With ωB97M-V/SMD//B3LYP-D4, we obtain for the second intermediate in the aqueous cleavage of the B-O bond of B(OH)2-OSi(OH)3 (a cluster model of borosilicate glass) by HF with H3PO4 (3 further explicit waters, etchant at 1 mol/L, its parts already together, associative path; at this point: adduct) a B-O Wiberg bond order (bond to the leaving group) of 0.54, an intrinsic atomic orbital partial charge on the central boron atom of 0.97 e, an IAO-derived partial atomic charge on the O being displaced of -0.79 e and a bond order (Wiberg) of the new B–F linkage of 0.74.
With ωB97M-V/SMD//B3LYP-D4, we obtain for the intermediate in the aqueous cleavage of the B-O bond of B(OH)2-OSi(OH)3 (a cluster model of borosilicate glass) by HO2⁻ (keeping its O-O bond) (3 further explicit waters, etchant at 1 mol/L, associative path; at this point: adduct) a B-O Wiberg bond order (bond to the leaving group) of 0.77, an intrinsic atomic orbital partial charge on the central boron atom of 0.88 e and an IAO-derived partial atomic charge on the O being displaced of -0.92 e.
With ωB97M-V/SMD//B3LYP-D4, we obtain for the first intermediate in the aqueous cleavage of the B-O bond of B(OH)2-OSi(OH)3 (a cluster model of borosilicate glass) by water (helped by ethylenediamine) (3 further explicit waters, etchant at 1 mol/L, associative path; at this point: adduct) a B-O Wiberg bond order (bond to the leaving group) of 0.84, an intrinsic atomic orbital partial charge on the central boron atom of 0.89 e and an IAO-derived partial atomic charge on the O being displaced of -0.90 e.
With ωB97M-V/SMD//B3LYP-D4, we obtain for the first transition state in the aqueous cleavage of the B-O bond of B(OH)2-OSi(OH)3 (a cluster model of borosilicate glass) by HF with acetic acid (3 further explicit waters, etchant at 1 mol/L, its parts already together, associative path; at this point: B-F forms) a B-O Wiberg bond order (bond to the leaving group) of 0.87, an intrinsic atomic orbital partial charge on the central boron atom of 0.92 e, an IAO-derived partial atomic charge on the O being displaced of -0.89 e and a Wiberg bond index of the forming B–F bond of 0.28.
Calculations on the first transition state in the aqueous cleavage of the B-O bond of B(OH)2-OSi(OH)3 (a cluster model of borosilicate glass) by H2F3⁻ (3 further explicit waters, etchant at 1 mol/L, associative path; at this point: B-F forms and H transfer) with ωB97M-V/SMD//B3LYP-D4 yield a B-O Wiberg bond order (bond to the leaving group) of 0.89, an intrinsic atomic orbital partial charge on the central boron atom of 0.93 e, an IAO-derived partial atomic charge on the O being displaced of -0.88 e and a Wiberg bond index of the forming B–F bond of 0.26.
With ωB97M-V/SMD//B3LYP-D4, we obtain for the first transition state in the aqueous cleavage of the B-O bond of BF2-OSi(OH)3 (a cluster model of borosilicate glass) by HF (3 further explicit waters, etchant at 1 mol/L, associative path; at this point: B-F forms and H transfer) a B-O Wiberg bond order (bond to the leaving group) of 1, an intrinsic atomic orbital partial charge on the central boron atom of 1.11 e, an IAO-derived partial atomic charge on the O being displaced of -0.88 e and a Wiberg bond index of the forming B–F bond of 0.15.
Calculations on the second transition state in the aqueous cleavage of the B-O bond of B(OH)2-OSi(OH)3 (a cluster model of borosilicate glass) by water (helped by H3PO4) (3 further explicit waters, etchant at 1 mol/L, associative path; at this point: 2 H transfers) with ωB97M-V/SMD//B3LYP-D4 yield a B-O Wiberg bond order (bond to the leaving group) of 0.54, an intrinsic atomic orbital partial charge on the central boron atom of 0.90 e and an IAO-derived partial atomic charge on the O being displaced of -0.82 e.
With ωB97M-V/SMD//B3LYP-D4, we obtain for the second intermediate in the aqueous cleavage of the B-O bond of BF2-OSi(OH)3 (a cluster model of borosilicate glass) by water (helped by H3PO4) (3 further explicit waters, etchant at 1 mol/L, associative path; at this point: adduct) a B-O Wiberg bond order (bond to the leaving group) of 0.57, an intrinsic atomic orbital partial charge on the central boron atom of 1.04 e and an IAO-derived partial atomic charge on the O being displaced of -0.78 e.
Calculations on the first transition state in the aqueous cleavage of the B-O bond of B(OH)2-OSi(OH)3 (a cluster model of borosilicate glass) by HF2⁻ with NH4⁺ (3 further explicit waters, etchant at 1 mol/L, its parts already together, associative path; at this point: B-F forms) with ωB97M-V/SMD//B3LYP-D4 yield a B-O Wiberg bond order (bond to the leaving group) of 0.90, an intrinsic atomic orbital partial charge on the central boron atom of 0.92 e, an IAO-derived partial atomic charge on the O being displaced of -0.88 e and a Wiberg bond index of the forming B–F bond of 0.27.
Calculations on the first transition state in the aqueous cleavage of the B-O bond of B(OH)2-OB(OH)2 (a cluster model of B2O3) by HF2⁻ (3 further explicit waters, etchant at 1 mol/L, associative path; at this point: B-F forms and H transfer) with ωB97M-V/SMD//B3LYP-D4 yield a B-O Wiberg bond order (bond to the leaving group) of 0.82, an intrinsic atomic orbital partial charge on the central boron atom of 0.93 e, an IAO-derived partial atomic charge on the O being displaced of -0.76 e and a Wiberg bond index of the forming B–F bond of 0.28.
With ωB97M-V/SMD//B3LYP-D4, we obtain for the first transition state in the aqueous cleavage of the B-O bond of B(OH)2-OSi(OH)3 (a cluster model of borosilicate glass) by water (helped by H2PO4⁻) (3 further explicit waters, etchant at 1 mol/L, associative path; at this point: B-O forms) a B-O Wiberg bond order (bond to the leaving group) of 0.91, an intrinsic atomic orbital partial charge on the central boron atom of 0.93 e, an IAO-derived partial atomic charge on the O being displaced of -0.88 e and a Wiberg bond index of the forming B–O bond of 0.29.
With ωB97M-V/SMD//B3LYP-D4, we obtain for the first intermediate in the aqueous cleavage of the B-O bond of B(OH)2-OSi(OH)3 (a cluster model of borosilicate glass) by H3PO4 with H3O⁺ (3 further explicit waters, etchant at 1 mol/L, its parts already together, associative path; at this point: adduct) a B-O Wiberg bond order (bond to the leaving group) of 0.83, an intrinsic atomic orbital partial charge on the central boron atom of 0.88 e and an IAO-derived partial atomic charge on the O being displaced of -0.89 e.